First-principles data

formula  space group  method  remark  result
AcLi3As2  P-3m1, #164  SevenNet-l3i5 (machine-learned potential)  -  isotropic shear modulus μ (Hill approximation) 20.56 GPa; VRH-averaged elastic modulus E 53.32 GPa; c11 80.89 GPa; c12 20.52 GPa; c13 26.84 GPa; c33 83.04 GPa
Sc6O  P-31m  SevenNet-l3i5 (machine-learned potential)  -  isotropic shear modulus μ (Hill approximation) 41.48 GPa; VRH-averaged elastic modulus E 113.0 GPa; c11 199.4 GPa; c12 112.7 GPa; c13 107.2 GPa; c33 183.1 GPa
SnHgAg2Se2Te2  C2, #5  GGA-PBEsol  -  isotropic shear modulus μ (Hill approximation) 13.10 GPa; VRH-averaged elastic modulus E 35.89 GPa; ν_VRH 0.370; longitudinal sound velocity vl (polycrystalline) 3.108 km/s; shear sound speed (polycrystalline) 1.413 km/s; elastic-constant Debye temperature TD 152.6 K
Ag12In3Bi  Im-3m  PET-OMAD-S (machine-learned potential)  -  isotropic shear modulus μ (Hill approximation) 20.26 GPa; VRH-averaged elastic modulus E 56.61 GPa; c11 106.3 GPa; c12 84.31 GPa; c44 30.45 GPa; ν_VRH 0.397
MgPdCs2Br6  I4/mmm, #139  PET-MAD-S 1.6 (machine-learned potential)  -  isotropic shear modulus μ (Hill approximation) 11.66 GPa; VRH-averaged elastic modulus E 28.86 GPa; c11 42.20 GPa; c12 15.45 GPa; c13 7.55 GPa; c33 26.34 GPa
AlRu5Nb4  P4/mmm, #123  PET-OMat-S (machine-learned potential)  -  isotropic shear modulus μ (Hill approximation) 59.89 GPa; VRH-averaged elastic modulus E 164.7 GPa; c11 290.6 GPa; c12 184.7 GPa; c13 192.3 GPa; c33 254.1 GPa
NdHI2  R3m, #160  MACE-MPA-0+D3(BJ) (machine-learned potential)  not the ground state  isotropic shear modulus μ (Hill approximation) 14.04 GPa; VRH-averaged elastic modulus E 34.04 GPa; c11 78.88 GPa; c12 18.09 GPa; c13 1.25 GPa; c33 20.77 GPa
Ni4PdPtFe2  P4/mmm, #123  GGA-PBEsol  -  isotropic shear modulus μ (Hill approximation) 105.0 GPa; VRH-averaged elastic modulus E 272.5 GPa; c11 320.1 GPa; c12 175.9 GPa; c13 179.5 GPa; c33 309.0 GPa
Al2AgNi  Fm-3m, #225  PET-OMat-S (machine-learned potential)  -  isotropic shear modulus μ (Hill approximation) 35.19 GPa; VRH-averaged elastic modulus E 96.70 GPa; c11 148.0 GPa; c12 117.5 GPa; c44 60.96 GPa; ν_VRH 0.374
Cu5SrTe6  C2/m, #12  PET-MAD-S 1.6 (machine-learned potential)  -  isotropic shear modulus μ (Hill approximation) 14.96 GPa; VRH-averaged elastic modulus E 40.65 GPa; ν_VRH 0.359; longitudinal sound velocity vl (polycrystalline) 3.253 km/s; shear sound speed (polycrystalline) 1.526 km/s; elastic-constant Debye temperature TD 174.4 K
W4RuRhAl6  P-3m1  PET-OMat-S (machine-learned potential)  -  isotropic shear modulus μ (Hill approximation) 114.6 GPa; VRH-averaged elastic modulus E 285.9 GPa; c11 329.6 GPa; c12 79.47 GPa; c13 129.8 GPa; c33 371.8 GPa
MgAs2O6  P-31m, #162  PBEsol+D3  -  isotropic shear modulus μ (Hill approximation) 83.12 GPa; VRH-averaged elastic modulus E 208.5 GPa; c11 349.4 GPa; c12 136.4 GPa; c13 59.17 GPa
B4P3Bi  I-42m, #121  PET-OMAD-S (machine-learned potential)  -  isotropic shear modulus μ (Hill approximation) 106.4 GPa; VRH-averaged elastic modulus E 254.8 GPa; c11 251.7 GPa; c12 79.33 GPa; c13 86.89 GPa; c33 252.0 GPa
Al7As4Sb3  R3, #146  SevenNet-l3i5 (machine-learned potential)  -  isotropic shear modulus μ (Hill approximation) 24.45 GPa; VRH-averaged elastic modulus E 64.51 GPa; c11 94.86 GPa; c12 43.28 GPa; c13 39.85 GPa; c33 99.38 GPa
NbRhNi2  P4/mmm  PET-OMat-S (machine-learned potential)  -  isotropic shear modulus μ (Hill approximation) 94.15 GPa; VRH-averaged elastic modulus E 247.1 GPa; c11 324.7 GPa; c12 182.0 GPa; c13 168.7 GPa; c33 288.5 GPa
ZrLi2Cs2Se4  C222, #21  SevenNet-0+D3(BJ) (machine-learned potential)  -  isotropic shear modulus μ (Hill approximation) 10.58 GPa; VRH-averaged elastic modulus E 27.03 GPa; ν_VRH 0.277; longitudinal sound velocity vl (polycrystalline) 2.871 km/s; shear sound speed (polycrystalline) 1.594 km/s; elastic-constant Debye temperature TD 169.3 K